crystal & symmetry & system & method & bulk modulus [GPa] \\
\hline
Sr$_{4}$ZnCdGe$_{4}$O$_{2}$S$_{12}$ & #81 & - & HSE06 & 45 \\
molybdenum osmium telluride (Mo$_{2}$OsTe$_{4}$) & #2 & - & PET-OMat-S (machine-learned potential) & 38 \\
LaTaN$_{2}$O & #99 & - & SevenNet-l3i5+D3(BJ) (machine-learned potential) & 169 \\
BaCdBiH & P4/nmm & - & SevenNet-l3i5 (machine-learned potential) & 33 \\
gold germanide (Au$_{7}$Ge) & #225 & - & r²SCAN & 140 \\
Co2P & Fm-3m & - & PBEsol & 248 \\
barium bismuth oxide (Ba$_{3}$Bi$_{4}$O$_{9}$) & #155 & - & MACE-MPA-0 (machine-learned potential) & 29 \\
Ca-Cd compound Ca$_{5}$Cd & #12 & - & PBEsol & 20 \\
Co-Ag-Cu compound CoAg$_{6}$Cu$_{5}$ & #71 & - & EAM (force field) & 120 \\
ordered Sc$_{2}$Te$_{0.75}$Se$_{0.25}$ & #38 & - & PBEsol & 80 \\
Ta-W-Ir-Pt compound TaWIrPt$_{5}$ & #38 & cell parameters taken from TaWIrCo$_{5}$ & PBEsol & 860 \\
MgNi4Zn3 & P4/mmm & - & MACE-MPA-0 (machine-learned potential) & 126 \\
palladium germanide (PdGe$_{4}$) & #152 & - & r²SCAN & 88 \\
Mn-Ru-Co compound Mn$_{2}$Ru$_{5}$Co & #156 & - & SevenNet-l3i5 (machine-learned potential) & 214 \\
Ti-Nb-Co compound TiNbCo$_{4}$ & #216 & - & MACE-MPA-0 (machine-learned potential) & 203 \\
Hf-Ga-Al compound Hf$_{3}$Ga$_{3}$Al$_{2}$ & #47 & cell parameters taken from Ti$_{3}$Ga$_{3}$Al$_{2}$ & r²SCAN & 183 \\